PBE0-D3(BJ)//ωB97X-D3(BJ) predicts that the gas-phase dissociative ionization e⁻ + SbH2Br → SbHBr + H⁺ + 2 e⁻ (remark: not checked against measurements) has a thermodynamic threshold energy at 0 K of 16.23 eV.